Within transition-state theory on optB88-vdW//r2SCAN+rVV10, bis(cyclopentadienyl)ruthenium adsorbed on a full inhibitor layer of acetic acid (bound by AcOH + OH* → C2H3O2* + H2O; 0.7 per nm²) on methylated amorphous SiO2 as a model for SiOCH, with 2.8 Si–CH3 nm⁻² and 1.4 OH nm⁻² (in-plane cell area 1.45 nm², pressure of the gas 10 Pa) (remark: not checked against measurements; one patch of a glass that a learned potential made; the slab may have a lower form; with estimated vibrations) is found to have a lg θeq for molecular adsorption at 250 °C, with no reactions considered of -6.2. Methoxo(methyl)bis(methylcyclopentadienyl)hafnium adsorbed on β-Si3N4(0001) with 6.0 × 10¹⁴ cm⁻² OH and 6.0 × 10¹⁴ cm⁻² NH (in-plane cell area 1.50 nm², pressure of the gas 10 Pa) was studied in transition-state theory on r2SCAN+rVV10 (remark: not checked against measurements; the slab has a lower form), where its lg θeq for molecular adsorption at 250 °C, with no reactions considered equals -5.9. Within transition-state theory on optB88-vdW//r2SCAN+rVV10, tricarbonyl(trimethylenemethane)ruthenium adsorbed on a full inhibitor layer of isopropanol (bound by iPrOH → C3H7O* + ½ H2; 3.8 per nm²) on Ru(0001) (clean surface) (in-plane cell area 1.57 nm², pressure of the gas 10 Pa) (remark: not checked against measurements; it binds more strongly between the inhibitors; with estimated vibrations) is found to have a lg θeq for molecular adsorption at 250 °C, with no reactions considered of -8.8.